1. tungsten molybdenum sulfide (W2MoS6) (space group #8), two-dimensional crystal, 1 monolayer: rev-vdW-DF2 cleaving energy 0.37 J/m²